Simulation summary

TiSi2 (titanium disilicide) (space group Fddd, orthorhombic), interstitial silicon (Si_i), lattice parameters ordered a < b < c / RPBE + dilute-defect thermodynamics (remark: not checked against measurements; a host atom left its site as it relaxed) / effective defect formation energy in the stoichiometric compound at low temperature 2.35 eV
MoSi2 (molybdenum disilicide) (space group I4/mmm, tetragonal), substrate-free layer, 0.78 nm thick, parallel to the (001) plane, 6 atomic layers, Si termination top and bottom, bulk-truncated d12(Si–Mo) = 1.29 Å, ordered F adatoms (9.7 nm⁻²) on the top face only, 300 K, I ∥ [010] / RPBE on rescaled r2SCAN geometries (remark: not checked against measurements) / ballistic conductance normalised to width 5.76 G₀/nm / Sharvin conductance per unit cross section GSh/A 0.566 ×10¹⁵ S/m² / per-area ballistic conductance ratio (G/A)/(G/A)_bulk 5.08 / bulk-normalized conductivity (CRTA, same τ as bulk) 3.35
interstitial O in a heterostructure of monoclinic HfO2(010) between W(110) electrodes, depth in electrode 2.5 Å (from interface 1), sheet density 9.4×10¹³ cm⁻² / PBEsol (remark: one site in one model; not checked against measurements) / formation energy with the electron reservoir at the electrode Fermi level and O2 molecules as the atomic reservoir 0.06 eV
a-InGaZnO (In:Ga:Zn = 1:1:4), 11 non-hydroxyl O atoms (those within 4 Å of the defect) at interstitial H (charge -1; as a hydroxyl; nearest metals Zn at 2.4 Å, Zn at 2.4 Å, Ga at 3.1 Å, In at 3.4 Å and Ga at 3.4 Å) / r2SCAN (remark: not checked against measurements; a learned potential made the glass; metals trap two of the electrons, and in HSE06 such forms are almost never as stable as charge +1; without the cell's charged background, about 0.2 eV higher per unit of positive charge) / mean O 1s binding energy shift in the initial-state approximation, relative to the same atoms without the defect -0.03 eV
monolayer MoS2, after replacing 11.5 S per nm² by Cl, 1.40 nm² cell / r2SCAN+rVV10 (remark: from a provisional projection) / ⟨ICOHP⟩ of intact Mo–S back bonds, before modification, surface Mo sites taking up 3 added Cl -3.46 eV / mean ICOHP of the intact Mo–S back bonds after modification, for surface Mo bonded to 3 added Cl -3.51 eV
amorphous In-Ga oxide (In:Ga = 1:1), O atom (neighbours Ga at 1.83 Å (which has 4 O), In at 2.15 Å (6 O), In at 2.17 Å (6 O)), defect-free, quenched sample 3, 1 eV broadening, energy scale calibrated to ZnO's measured peak / r2SCAN with a full core hole (remark: not checked against measurements; a learned potential made the glass) / X-ray absorption cross-section σ at O K-edge peak 1 of 2 1.17 Mb / O K-edge XAS peak cross-section (peak 2 of 2) 0.49 Mb
gas-phase ion-pair formation e⁻ + HfCp(NH2)3 → Hf(NH2)3⁺ + Cp⁻ + e⁻ / r2SCAN-D4//ωB97X-D3(BJ) (remark: not checked against measurements) / thermodynamic threshold energy at 0 K 8.26 eV
the gas-phase reaction SiI3OC(CH3)(CHC(CH3)(O)) → SiI2OC(CH3)(CHC(CH3)(O)) + I / a collision-limit estimate on r2SCAN-D4//PBE0-D3(BJ) with Lindemann falloff (remark: not checked against measurements) / lg(k_upper / s⁻¹) at 300 °C, 100 Pa of N2 4.8
Mo3Al (space group Pm-3n, cubic), Cl bound to the Mo vacancy, Cl with 3 Al and 6 Mo neighbors, including Mo vacancy formation, chemical potentials from gaseous Cl2 for Cl and the pure element for Mo / r2SCAN (remark: not checked against measurements) / dissolution energy neglecting zero-point vibrations 3.89 eV / heat of solution with zero-point correction 3.91 eV
CoSi (cobalt monosilicide) (space group P213, cubic), free-standing [111] nanowire (d = 0.98 nm), wire stoichiometry Co27Si27, 54-atom 1D unit cell, axial current, 300 K, resolved by projection on spheres around the atoms / r2SCAN (remark: partly reconstructed from the ideal cut; magnetic here, unlike the bulk, perhaps spuriously; the k-mesh may miscount a channel) / fraction of the ballistic conductance carried by undercoordinated atoms 77.0 %
Mg (magnesium) (space group P63/mmc, hexagonal), I1-type BSF on (0001) / r2SCAN (remark: not checked against measurements) / planar fault energy 25.6 mJ/m² / unrelaxed fault energy 25.0 mJ/m²
amorphous SiO_x (x = 1.75) in a supercell of composition Si40O70, reaction Si-Si + H2O → Si-OH + H-Si of one molecule with one Si-Si bond, at one 2.32 Å bond picked for a low transition state and as typical, with the attacked Si bonded to 3 O and 1 Si, and the leaving Si to 3 O and 1 Si at angles of 103°, 111° and 119° to the bond, with the molecule beside it, before it reacts / r2SCAN+rVV10 (remark: the glass is a bond-switching model) / internuclear distance r(Si–Si), attacked atom to leaving atom 2.30 Å / r(Si_attacked–O_molecule) 2.80 Å / distance between the O of the molecule and the transferred H 0.97 Å / distance between the leaving Si and the transferred H 2.85 Å
gaseous tetrakis(ethylmethylamido)titanium (Ti(NEtMe)4), Ti atom (bonded to 4 N), isolated-molecule calculation / PBEsol ΔSCF on r2SCAN+rVV10 geometries (remark: less sure for a transition metal in a compound) / Ti 2p3/2 binding energy shift relative to Ti bonded to 4 Cl in gas-phase TiCl4 -4.35 eV
one Cu atom on free-standing pristine monolayer GaSe / HSE06+rVV10 on r2SCAN+rVV10 geometries (remark: not checked against measurements) / energy barrier for passing through the monolayer from its lowest-energy site 1.06 eV
cation-vacancy-compensated O-doped zinc blende Al0.83Sc0.17N (O on 6.25% of anion sites, vacancies on 2.08% of cation sites), cell and ions relaxed to zero stress, single Al39Sc8N45O3 SQS cell / LDA (remark: not checked against measurements) / a-axis lattice constant 4.417 Å
an isolated pair of neutral Sb and I atoms, lowest electronic state found, relative to the separate atoms / scalar-relativistic ωB97M-V (remark: not checked against measurements) / interatomic potential at 2.4 Å -1.695 eV
clean TiN(100), C atom (bonded to 2 H, O and C) of intact adsorbed BuOH, adsorbed at an areal density of 0.86/nm² / r2SCAN on r2SCAN+rVV10 geometries / ground-state Bader charge of C 0.48 e
gaseous Ge(SiMe3)Cl3, name: trichloro(trimethylsilyl)germane / B2GP-PLYP-D3(BJ)//ωB97X-D3(BJ) / vertical ionisation energy (VIE) 9.86 eV
alpha-quartz silica, Pd_i migration, path: the lowest for long-range travel along one line, charge +1 / HSE06 (remark: a rival form or path lies close; the supercell may bias an open shell's anisotropy; not checked against measurements) / ∂Em/∂ε_biax in the (001) plane, tensile strain positive -19 meV/% / minimum strain derivative of the migration barrier over orientations, uniaxial stress along [100] (tensile strain positive) -29 meV/% / maximum strain derivative of the migration barrier over orientations, uniaxial stress along [100] (tensile strain positive) 6 meV/%
a (001) superlattice of rutile TiO2 and ZrO2, 3 and 3 cation planes in turn, stress-free, space group Amm2, the ideal rutile cell's axes a ≤ b / LDA (remark: not checked against measurements) / a-axis lattice constant 4.689 Å / b 4.689 Å / lattice constant c 3.080 Å / unit-cell volume per formula unit (V/Z) 33.86 Å^3 / maximum absolute deviation of the lattice angles α, β, γ from 90° 0.5 deg
gas-phase dissociation SiH3CH2SiH2Me → SiH3CHSiH2CH3 + H, parent molecule: 1,3-disilabutane / ωB97M-V//ωB97X-D3(BJ) (remark: not checked against measurements) / bond dissociation energy at 0 K 4.20 eV
bare Ru(0001) versus amorphous TiO2 with 4.1 OH per nm², initial uptake of bis(ethylcyclopentadienyl)ruthenium after the inhibitor butanal (100 Pa; a layer with a one-molecule gap in each cell wherever it stays), precursor at 10 Pa / transition-state theory on r2SCAN+rVV10 (no better than guessing on published processes) (remark: this method missed its lab check on sticking probabilities; first steps on ideal surfaces, not a film's selectivity; one patch of a glass that a learned potential made; this approach missed its lab check on selectivity; uptake on Ru(0001) may be too high; uptake on TiO2 is rough) / log10 of the Ru(0001)/TiO2 uptake rate ratio at 250 °C 11.3 / log10 of the Ru(0001)/TiO2 uptake rate ratio at 350 °C 9.8
bare NiSi(010), in the setting Pnma, whose b is the shortest axis, Cl atom (bonded to Si of the surface) of adsorbed atomic Cl, coverage 0.89 per nm² / PBEsol ΔSCF on r2SCAN+rVV10 geometries (remark: its lab check passed, but had no case like this; the thin slab distorts; the surface is metastable, as it has a lower form) / Cl 2p3/2 BE (vs. EF, one-point calibration to experiment) 198.68 eV
CH3I adsorbed on the Si/Ti-terminated Ti5Si3(0001) surface / detailed balance with unit sticking on r2SCAN+rVV10//rev-vdW-DF2 (remark: the same calculation in rev-vdW-DF2 missed its lab check on binding energies; run without spin, with rev-vdW-DF2's change with spin added; the program warned about an electronic state; some starts fell apart, so it may be short-lived) / lg(k_des/s⁻¹) at T = 200 °C 1.8 / lg(k_des/s⁻¹) at T = 300 °C 4.0 / lg(k_des/s⁻¹) at T = 400 °C 5.5